{"compound": "Sr3SiO4I2", "space_group": "C2/c", "method": "PBE", "density ρ [g/cm^3]": 4.31, "decomposition energy (negative if stable) [meV/atom]": -8, "cohesive energy of the solid [eV per atom]": 5.09}
{"compound": "inverse perovskite PbCa3O", "system": "spin-unpolarized", "method": "r2SCAN", "density ρ [g/cm^3]": 5.04, "cohesive energy of the solid [eV per atom]": 4.15}
{"compound": "Ni20Nb3B6", "space_group": "Fm-3m", "method": "r2SCAN", "density ρ [g/cm^3]": 8.70, "decomposition energy (negative if stable) [meV/atom]": -12, "cohesive energy of the solid [eV per atom]": 5.51, "density of states at the Fermi level [per eV per atom]": 0.67}
{"compound": "KBiS2", "space_group": "R-3m", "method": "r2SCAN", "density ρ [g/cm^3]": 4.75, "decomposition energy (negative if stable) [meV/atom]": -68, "cohesive energy of the solid [eV per atom]": 3.19}